Simulation summary

P substituting for Ir at the Σ5 (310)[001] symmetric tilt grain boundary in CsCl-type IrAl, substituting on the most compressed Ir site, one solute atom per 0.85 nm² | r2SCAN meta-GGA (remark: not checked against measurements) | segregation energy from a substitutional site in bulk IrAl (negative if bound): -0.66 eV